Calculated properties

With r²SCAN, we obtain for amorphous Ta50C25N25 (spin-unpolarized, bonds defined by d ≤ r_cov(A) + r_cov(B) + 0.45 Å) (remark: a learned potential made the glass) a mean C–C bond distance of 1.47 Å, a mean C–Ta bond distance of 2.25 Å, a mean N–Ta bond distance of 2.18 Å and a mean Ta–Ta bond distance of 3.19 Å.